First-principles data

r2SCAN on r2SCAN+rVV10 geometries predicts that a Cl atom (bonded to Ti, and to 2 Rh of the surface; one of 2 alike) of intact adsorbed TiCl4 on clean (111) surface of rhodium (areal coverage of 1.01 per square nanometer) has a Q_Bader of Cl (ground state) of -0.54 e, a Q_Bader of Cl (final state, incl. core-hole charge) of -0.05 e and an adsorbate Bader electron gain in the core-hole state (overstates charge transfer) of 0.62. r2SCAN on r2SCAN+rVV10 geometries gives a Cl atom (bonded to Si of the surface; one of 2 alike) of reacted ZrCl4 (split into Cl2Zr (on Si) and 2 × Cl (on Si)) on bare Si(100) in the p(2×2) buckled-dimer reconstruction (areal coverage of 0.85 per square nanometer) (remark: other products may be lower) a Q_Bader of Cl (ground state) of -0.76 e, a Q_Bader of Cl (final state, incl. core-hole charge) of -0.03 e, an adsorbate Bader electron gain in the core-hole state (overstates charge transfer) of 0.19 and a CLS_max − CLS_min for Cl 2p3/2 over like atoms (initial state) of 0.08 eV. r2SCAN on r2SCAN+rVV10 geometries predicts that a Cl atom (in BCl; bonded to B) of reacted BCl3 (split into BCl (on Mo) and 2 × Cl (on Mo)) on clean (110) surface of molybdenum (areal coverage of 0.89 per square nanometer) (remark: other products may be lower) has a Q_Bader of Cl (ground state) of -0.73 e, a Q_Bader of Cl (final state, incl. core-hole charge) of -0.09 e and an adsorbate Bader electron gain in the core-hole state (overstates charge transfer) of 0.82. r2SCAN on r2SCAN+rVV10 geometries gives a Cl atom (bonded to Hf, and to Zn of the surface) of intact adsorbed HfCl4 on bare a-InGaZnO₄ surface (areal coverage of 0.86 per square nanometer) (remark: one small patch, and a learned potential made the glass) a Q_Bader of Cl (ground state) of -0.63 e, a Q_Bader of Cl (final state, incl. core-hole charge) of 0.05 e and an adsorbate Bader electron gain in the core-hole state (overstates charge transfer) of 0.26. r2SCAN on r2SCAN+rVV10 geometries gives a Cl atom (bonded to Nb, and to Ru of the surface; one of 2 alike) of intact adsorbed NbCl5 on clean (0001) surface of ruthenium (areal coverage of 0.99 per square nanometer) a Q_Bader of Cl (ground state) of -0.52 e, a Q_Bader of Cl (final state, incl. core-hole charge) of -0.03 e and an adsorbate Bader electron gain in the core-hole state (overstates charge transfer) of 0.72. r2SCAN on r2SCAN+rVV10 geometries gives a Cl atom (in CH3AlCl; bonded to Al; accepting an H bond from O) of reacted AlMe2Cl (split into CH3AlCl (on O) and CH3 (on Si)) on dried non-crystalline SiO₂ with strained, surface-exposed Si and free OH at an areal density of 1.4 nm⁻² (areal coverage of 0.69 per square nanometer) (remark: one small patch, and a learned potential made the glass; the surface is metastable, as it has a lower form; other products may be lower) a Q_Bader of Cl (ground state) of -0.80 e, a Q_Bader of Cl (final state, incl. core-hole charge) of 0.02 e and an adsorbate Bader electron gain in the core-hole state (overstates charge transfer) of 0.10. r2SCAN on r2SCAN+rVV10 geometries predicts that a Cl atom (bonded to Sn; one of 2 alike) of gaseous tin dichloride (SnCl2) (isolated molecule) has a Q_Bader of Cl (ground state) of -0.59 e and a Q_Bader of Cl (final state, incl. core-hole charge) of 0.10 e. r2SCAN on r2SCAN+rVV10 geometries predicts that a Cl atom (bonded to Mo, and to Zn of the surface; Cl-Mo 2.48 Å, Cl-surface Zn 2.42 Å) of intact adsorbed MoO2Cl2 on hydroxylated wurtzite ZnO(0001) with a bridging OH density of 5.6 × 10¹⁴ cm⁻² (areal coverage of 0.92 per square nanometer) (remark: the slab has an unscreened polarization field; partly dissociated, with a bond stretched by over 18%; a bond of the surface opens) has a Q_Bader of Cl (ground state) of -0.62 e, a Q_Bader of Cl (final state, incl. core-hole charge) of 0.03 e and an adsorbate Bader electron gain in the core-hole state (overstates charge transfer) of 0.28. r2SCAN on r2SCAN+rVV10 geometries predicts that a Cl atom (bonded to Ta; accepting 2 H bonds from O; one of 5 alike) of intact adsorbed TaCl5 on hydroxylated α-Al₂O₃ (0001) facet with bridge-bonded OH at a surface concentration of 15.3/nm² (areal coverage of 0.73 per square nanometer) (remark: a bond of the surface opens) has a Q_Bader of Cl (ground state) of -0.58 e, a Q_Bader of Cl (final state, incl. core-hole charge) of 0.06 e, an adsorbate Bader electron gain in the core-hole state (overstates charge transfer) of 0.14 and a CLS_max − CLS_min for Cl 2p3/2 over like atoms (initial state) of 0.40 eV. r2SCAN on r2SCAN+rVV10 geometries predicts that a Cl atom (in C3H7Cl2Si; bonded to Si, and to Ti of the surface; one of 2 alike) of reacted Si(nPr)Cl3 (split into C3H7Cl2Si (on Ti) and Cl (on Ti)) on clean (100) surface of TiN (areal coverage of 0.86 per square nanometer) (remark: other products may be lower) has a Q_Bader of Cl (ground state) of -0.76 e, a Q_Bader of Cl (final state, incl. core-hole charge) of -0.07 e and an adsorbate Bader electron gain in the core-hole state (overstates charge transfer) of 0.46. r2SCAN on r2SCAN+rVV10 geometries predicts that a Cl atom (bonded to Al and 2 Ru of the surface) of reacted TaCl5 (split into Cl4Ta (on Al and Ru) and Cl (on Al and Ru)) on clean (110) surface of RuAl (areal coverage of 1.00 per square nanometer) (remark: other products may be lower) has a Q_Bader of Cl (ground state) of -0.62 e, a Q_Bader of Cl (final state, incl. core-hole charge) of -0.11 e and an adsorbate Bader electron gain in the core-hole state (overstates charge transfer) of 0.57. r2SCAN on r2SCAN+rVV10 geometries predicts that a Cl atom (bonded to Si of the surface; one of 2 alike) of reacted Cl2 (split into 2 × Cl (on Si)) on bare NiSi(010), in the setting Pnma, whose b is the shortest axis (coverage 0.89 per nm²) (remark: the thin slab distorts; the surface is metastable, as it has a lower form; other products may be lower) has a Q_Bader of Cl (ground state) of -0.76 e, a Q_Bader of Cl (final state, incl. core-hole charge) of -0.08 e and an adsorbate Bader electron gain in the core-hole state (overstates charge transfer) of 0.34. r2SCAN on r2SCAN+rVV10 geometries gives a Cl atom (in AlCl2H5HfN3; bonded to Al; accepting 2 H bonds from N) of the adsorbed product of the step Hf-N-H* + AlCl3 → Hf-N-AlCl2* + HCl (earlier: HfCl4 binds at N-H and loses Cl as HCl, then NH3 replaces the grafted group's Cl with NH2, releasing HCl (three times)) on (0001) face of beta-Si₃N₄ bearing 6.0 NH₂ and 6.0 NH species per square nanometre (areal coverage of 0.67 per square nanometer) (remark: the product may have lower forms) a Q_Bader of Cl (ground state) of -0.83 e, a Q_Bader of Cl (final state, incl. core-hole charge) of -0.01 e and an adsorbate Bader electron gain in the core-hole state (overstates charge transfer) of 0.12. r2SCAN on r2SCAN+rVV10 geometries gives a Cl atom (bonded to 2 Hf of the surface) of reacted TiCl4 (split into Cl3Ti (on Hf and O) and Cl (on Hf)) on pristine monoclinic HfO₂(001) (areal coverage of 0.95 per square nanometer) (remark: the surface is metastable, as it has a lower form; other products may be lower) a Q_Bader of Cl (ground state) of -0.66 e, a Q_Bader of Cl (final state, incl. core-hole charge) of 0.04 e and an adsorbate Bader electron gain in the core-hole state (overstates charge transfer) of 0.22. r2SCAN on r2SCAN+rVV10 geometries predicts that a Cl atom (in Cl4Ta; bonded to Ta) of reacted TaCl5 (split into Cl4Ta (on Si and Ti) and Cl (on Ti)) on clean (001) face of TiSi₂ in the C54 structure (areal coverage of 0.64 per square nanometer) (remark: the thin slab distorts; the surface is metastable, as it has a lower form; other products may be lower) has a Q_Bader of Cl (ground state) of -0.66 e, a Q_Bader of Cl (final state, incl. core-hole charge) of -0.04 e and an adsorbate Bader electron gain in the core-hole state (overstates charge transfer) of 0.62. r2SCAN on r2SCAN+rVV10 geometries gives a Cl atom (bonded to Ti, and to Ir of the surface; one of 2 alike) of intact adsorbed TiCl4 on Ir(111)-(2×2)-O (θ = 1/4, fcc sites) (areal coverage of 0.98 per square nanometer) a Q_Bader of Cl (ground state) of -0.47 e, a Q_Bader of Cl (final state, incl. core-hole charge) of 0.02 e and an adsorbate Bader electron gain in the core-hole state (overstates charge transfer) of 0.61. r2SCAN on r2SCAN+rVV10 geometries gives a Cl atom (bonded to Hf, and to W of the surface; one of 3 alike) of intact adsorbed HfCl4 on clean (110) surface of tungsten (areal coverage of 0.88 per square nanometer) a Q_Bader of Cl (ground state) of -0.65 e, a Q_Bader of Cl (final state, incl. core-hole charge) of -0.06 e, an adsorbate Bader electron gain in the core-hole state (overstates charge transfer) of 0.59 and a CLS_max − CLS_min for Cl 2p3/2 over like atoms (initial state) of 0.27 eV. r2SCAN on r2SCAN+rVV10 geometries predicts that a Cl atom (in AlCl2; bonded to Al) of reacted AlCl3 (split into AlCl2 (on Al and F) and Cl (on Al)) on (0001) surface of AlN with three fluorine atoms for every four outermost aluminum atoms (areal coverage of 1.00 per square nanometer) (remark: the slab has an unscreened polarization field; other products may be lower) has a Q_Bader of Cl (ground state) of -0.75 e, a Q_Bader of Cl (final state, incl. core-hole charge) of 0.09 e and an adsorbate Bader electron gain in the core-hole state (overstates charge transfer) of 0.12. r²SCAN gives Cl trapped at a vacancy of N in ZrN (Fm-3m) (Cl next to 6 Zr and 12 N) a Bader charge on Cl of -1.04 e and a V_Bader(Cl) of 16.8 Å^3.